DFT results

r²SCAN predicts that a (121) slab of Ga$_{2}$Sc$_{5}$O$_{2}$ (Imma, no. 74) has an E$_{surf}$ of 1.2 J/m².